tetragonal rutile O2Sn, Fe replacing Sn, charge -1, spin 5/2, about D2h symmetry, nucleus: Sn with 6 O at 2.04 to 2.09 Å, 3.16 Å from the atom with the most spin, mean of 2 alike by DFT-HSE06 (remark: the isotropic part lacks core polarization) → isotropic ¹¹⁹Sn hyperfine coupling constant A_iso -10.9 MHz, axial component b of the tin-119 hyperfine tensor (A∥ = A_iso + 2b) -1.01 MHz